Calculated properties

r²SCAN+rVV10 run on otherwise H-covered Si(001)-2×1, band of the Ge-H stretch of GeH bonded to Ge and Si (one mode per cell) at the reacting site after the step GeH3* → GeH* + H2(g) (at the two atoms of one dimer (Ge-GeH3 and Ge-H)), 2.4 nm² cell (remark: not checked against measurements; this method's intensities are noisy on Si and Ge, and weak ones by twofold or more; the product may have lower forms) finished: IIR per cell (E ⊥ surface) = 16 km/mol
r²SCAN+rVV10 run on hydroxylated (101) face of α-cristobalite SiO2 with 4.9 OH nm⁻² present as single silanols, band of the O-H stretch of hydrogen-bonded OH bonded to Si (the lower in wavenumber of 2 such; one mode per cell) at the reacting site after the step Hf-O-H* + SiCl4 → Hf-O-SiCl3* + HCl (earlier: HfCl4 binds at O-H and loses Cl as HCl, then H2O replaces the grafted group's Cl with OH, releasing HCl (three times)), computational cell 1.6 nm² in area (remark: not checked against measurements; the product may have lower forms) finished: IIR per cell (E ⊥ surface) = 100 km/mol
r²SCAN+rVV10 run on β-Si3N4(0001) with NH2 and NH coverages of 6.0 and 6.0 nm⁻², band of the scissor of NH2 bonded to Hf and Si (one mode per cell) at the reacting site after the step N-H* + Hf(NEtMe)4 → N-Hf(NEtMe)3* + HNEtMe, computational cell 1.5 nm² in area (remark: not checked against measurements; the product may have lower forms) finished: IIR per cell (E ⊥ surface) = 7.6 km/mol